{"compound": "L-Mg2NF", "system": "(100) face, outermost layer Mg2NF, subsurface Mg2NF, from the bulk band edges", "method": "r²SCAN", "electron affinity [eV]": 1.38}
{"compound": "AlAgSeS", "space_group": "Cc, monoclinic", "system": "(110) face, outermost layer Se, subsurface Al, from the bulk band edges", "method": "r²SCAN", "electron affinity [eV]": 4.08}
{"compound": "PtCoF6", "space_group": "R-3, rhombohedral", "system": "(01-12) face, outermost layer F, subsurface 2 F, from the bulk band edges", "method": "r2SCAN+U", "electron affinity [eV]": 6.11}
{"compound": "HfTeO5", "space_group": "C2/c", "system": "(110) surface, ending in O over O, O and Hf, from the bulk band edges", "method": "r²SCAN", "electron affinity [eV]": 5.02}
{"compound": "C10H18O4Sn2", "space_group": "P-1, triclinic", "system": "(100) face, outermost layer H (out of H3C2O2), subsurface H2C (out of H3C), H, C, Sn, 2 H, H (out of H3C), H4O, C, H3C, H2C2O2 (out of H3C2O2) and C, from the bulk band edges", "method": "HSE06", "electron affinity [eV]": 1.42}
{"compound": "MgLa2O4", "space_group": "Cmce, orthorhombic", "system": "(111) face, outermost layer O, subsurface O and La, from the bulk band edges", "method": "HSE06", "electron affinity [eV]": 0.64}
{"compound": "strontium fluorapatite (Sr5P3O12F)", "system": "(0001) face, outermost layer half a layer of Sr, subsurface 3 O, from the bulk band edges", "method": "HSE06", "electron affinity [eV]": -0.61}
{"compound": "hashemite (CrBaO4)", "system": "(210) face, outermost layer O, subsurface O and BaCrO2, from the bulk band edges", "method": "r²SCAN", "electron affinity [eV]": 4.77}